{"compound": "BiSc3S6", "space_group": "P21/m", "method": "DFT-HSE06", "theoretical bandgap energy [eV]": 2.42}
{"compound": "ThSi2-type YSi2 (107)", "method": "DFT-r2SCAN", "surface energy per unit area [J/m2]": 0.60}
{"compound": "Tl2PbBi", "space_group": "P4/mmm", "method": "DFT-r2SCAN", "shear elastic modulus [GPa]": 9, "Young's modulus [GPa]": 25}
{"compound": "xenotime YPO4", "space_group": "I4_1/amd", "method": "DFT-HSE06", "theoretical bandgap energy [eV]": 7.83, "expt.": "band gap = 8.1 eV"}
{"compound": "Rb2SeCl4", "space_group": "I4/mmm", "system": "(101) surface", "method": "DFT-r2SCAN", "surface energy per unit area [J/m2]": 0.10}
{"compound": "zincblende GaAs", "space_group": "F-43m", "method": "derived from a search for surface states (r2SCAN)", "semilocal Eg(surface)/Eg(bulk) [%]": 100}
{"compound": "Pt2TiSi", "space_group": "P63/mmc", "method": "DFT-r2SCAN", "K0 [GPa]": 218}
{"compound": "ZnZr6N4", "space_group": "Cmcm", "system": "interstitial B", "method": "DFT-r2SCAN", "Eb of one added B atom [eV]": -1.45, "partial atomic volume of a single added B atom [Å3]": 8.9, "net cell magnetic moment change ΔM for one added B atom [Bohr magnetons]": 0.00}
{"compound": "ordered MgSn0.5Si0.5As2", "space_group": "I-4", "method": "r2SCAN+rVV10", "K0 [GPa]": 61}
{"compound": "ZnAlSbTe", "space_group": "R3m", "method": "HSE06+D3", "theoretical bandgap energy [eV]": 1.96}
{"compound": "Rb16K7TlRh8Cl48", "space_group": "P-3m1", "method": "HSEsol", "enthalpy of formation [eV atom⁻¹]": -1.64}
{"compound": "Sc8V7WO32", "space_group": "P1", "system": "(010) surface", "method": "DFT-r2SCAN", "remark": "may be polar", "surface energy per unit area [J/m2]": 0.58}